DFT results

HSE06 hybrid DFT predicts that trigonal Ba₄Ta₂O₉ [P321, #150] has a calculated E_gap of 5.08 eV.
HSE06 hybrid DFT predicts that cubic ordered Cu₃Ta₀.₅Nb₀.₅Se₄ [F4̄3m, #216] has a calculated E_gap of 2.30 eV.
r2SCAN meta-GGA predicts that hexagonal Li₂IrSi₃ [P6₃/mmc, #194] has a density of 5.70 g cm⁻³, a cohesive energy (E_coh) of 4.56 eV atom⁻¹ and a N(EF) of 0.24 per eV per atom.
HSEsol gives tetragonal KAg₂As [I4₁/amd, #141] a net spin moment of 0.00 μB per atom.
r2SCAN+U gives Sr5Mn3O12 [R-3] a formation energy from the elements of -2.46 eV atom⁻¹.
DFT (PBE) gives KFe2Ni4Se2 [P4/mmm] a net spin moment of 0.00 μB per atom.
r2SCAN+rVV10 predicts that orthorhombic Hf₃Ge₂SiTe₃ [Pmmn, #59] has a density of 8.96 g cm⁻³, an E_compound − E_competing phases of 2 meV per atom, a cohesive energy (E_coh) of 5.29 eV atom⁻¹ and a N(EF) of 0.20 per eV per atom.
r2SCAN meta-GGA predicts that orthorhombic YUSe₅ [Pmmn, #59] (remark: the magnetic order is undecided) has a net spin moment of 0.27 μB per atom.